Computed values

formula; symmetry; theory; magnetization M [Bohr magnetons per atom]
Na3CrO3N; Pmn21; DFT-PBE; 0.0
trigonal CaF2·6H2O; P321; r2SCAN+D3; 0.0
cubic Co2ReSn; Fm-3m; DFT-r2SCAN; 1.2
cubic Co2PbZr; Fm-3m; DFT-r2SCAN; 0.5
CuPt-ordered In0.5Ga0.5P; -; DFT-r2SCAN; 0.0
orthorhombic CoTa8Te; Cmcm; r2SCAN+rVV10; 0.0
monoclinic BBaNaO3; C2/m; DFT-PBE; 0.0
L12 Mn3Pt; Pm-3m; DFT-PBE; 0.4
tetragonal Co3Fe3Ge2; P-4m2; DFT-r2SCAN; 1.4
orthorhombic FeLi2O3; Fdd2; r2SCAN+U; 0.0
monoclinic AlLiO4Sr2; P21/m; DFT-PBE; 0.0
TiAl2; P4/nmm; DFT-r2SCAN; 0.0
Tl2TiBr6; P21/c; r2SCAN+rVV10; 0.0
orthorhombic Au4K2S3; Pmmn; DFT-r2SCAN; 0.0
trigonal Cs2O3Te; P321; DFT-PBE; 0.0
Th2Ru3Ir3B4; Cmmm; DFT-r2SCAN; 0.0
monoclinic AlCdNiO4; C2/c; r2SCAN+U; 0.0
hexagonal Ni5Sc; P6/mmm; DFT-PBE; 0.2
orthorhombic Se2Sn; Pnnm; DFT-PBE; 0.0
monoclinic Br2Ca; C2/m; r2SCAN+rVV10; 0.0
monoclinic ILi5O6; C2/m; DFT-PBE; 0.0
ellisite (Tl3AsS3); R3m; DFT-r2SCAN; 0.0
tetragonal HfO4Th; I41/amd; DFT-r2SCAN; 0.0
Cs2CrTiN4; F-43m; r2SCAN+rVV10; 0.0